DFT results

With SCAN, we obtain for Hf6Ga2N (Fm-3m) a density of electronic states g(E) within roughly 0.4 eV on either side of the Fermi level of 0.708 states/eV per atom.

With DFT (PBEsol), we obtain for a gold-on-nickel substitution in Zr2Ti3Ni2 (No. 12) (1 in every 8 substituted) a density of electronic states g(E) within roughly 0.4 eV on either side of the Fermi level of 1.183 states/eV per atom.

With hybrid DFT (HSE06), we obtain for Ti7Al (Fm-3m) a density of electronic states g(E) within roughly 0.4 eV on either side of the Fermi level of 0.987 states/eV per atom.

With optPBE-vdW, we obtain for Zr6CuGa2 (No. 157) a density of electronic states g(E) within roughly 0.4 eV on either side of the Fermi level of 1.167 states/eV per atom.

Calculations on ordered Ba0.5Sr0.5SnZnSb2 (No. 8) with DFT-LDA yield a density of electronic states g(E) within roughly 0.4 eV on either side of the Fermi level of 0.187 states/eV per atom and a ΔH_mix relative to BaSnZnSb2 (Cmc21) and SrSnZnSb2 (Cmc21) of 3.796 meV atom⁻¹.

With DFT (r2SCAN), we obtain for a neutral missing thallium atom in Cs4TlBi3 (No. 25) (32-site supercell) a density of electronic states g(E) within roughly 0.4 eV on either side of the Fermi level of 0.448 states/eV per atom.

Calculations on a neutral zinc-on-zirconium antisite defect (13-fold site) in Zr6FeZn (No. 12) (32-site supercell) with DFT (PBEsol) yield a density of electronic states g(E) within roughly 0.4 eV on either side of the Fermi level of 0.973 states/eV per atom, a spin polarization around the Fermi energy of 0.87 %, a total spin moment m_s of the cell of 1.446 Bohr magnetons and a maximum spin magnetic moment on a single atom of 0.698 Bohr magnetons.

With hybrid DFT (HSE06), we obtain for FeRh2S4 (No. 141) a density of electronic states g(E) within roughly 0.4 eV on either side of the Fermi level of 0.498 states/eV per atom.

Calculations on ScZrTiNbC4 (Imma) with DFT (PBEsol) yield a density of electronic states g(E) within roughly 0.4 eV on either side of the Fermi level of 0.185 states/eV per atom, a frequency of the highest optical mode at Γ in the computed cell of 720.1 cm⁻¹ and a ΔH_mix relative to ScZr2NbC4 (Imma) and ScTi2NbC4 (Imma) of 35.77 meV atom⁻¹.

Calculations on Pt2S3 (R-3m) with rVV10 yield a density of electronic states g(E) within roughly 0.4 eV on either side of the Fermi level of 0.273 states/eV per atom.

Calculations on ordered TaW4.5Mo0.5 (No. 164) with DFT (r2SCAN) yield a density of electronic states g(E) within roughly 0.4 eV on either side of the Fermi level of 0.374 states/eV per atom.

With r²SCAN+D3(BJ), we obtain for SbAs3Te3 (Cm) a density of electronic states g(E) within roughly 0.4 eV on either side of the Fermi level of 0.151 states/eV per atom.